Compound & Symmetry & Theory & Result \\
\hline
rhombohedral K$_{4}$LiPa$_{3}$Se$_{8}$ & R-3m & r²SCAN+rVV10 & total magnetic moment per atom 0.25 μB/atom \\
tetragonal SrCrRhP$_{2}$ & I-4m2 & DFT (r2SCAN) & bulk resistivity times mean free path along the axis where the product is largest 40.1 ×10⁻¹⁶ Ω m² \\
orthorhombic Sc$_{2}$ZrIr & Pnma & DFT (r2SCAN) & bare conduction-electron plasma energy E$_{p}$ 2.21 eV; minimum unscreened ħω_p over polarizations 1.79 eV; first (lowest) plasmon energy 14.55 eV; plasmonic quality factor −ε$_{1}$/ε$_{2}$ at 633 nm 0.07; α$_{s}$ (opaque sample) 46 %; luminous transmittance of a 10 nm thick film 28 % \\
tetragonal Ba$_{2}$MgAl$_{3}$Sn$_{4}$ & P-4m2 & DFT (r2SCAN) & reflectivity at 450 nm 59 %; reflectivity at 550 nm 56 %; reflectivity at 633 nm 53 %; reflectivity at 650 nm 52 % \\